First-principles data

According to DFT-r2SCAN, beta-SrBr2 (Fm-3m) has a relative energy of the rutile form of 18 meV per atom.

According to DFT-r2SCAN, α-PbO2-type CaCl2 has a relative energy of the rutile form of 2 meV per atom.

At the DFT-r2SCAN level, cubic ZrO2 shows a relative energy of the rutile form of 6 meV per atom.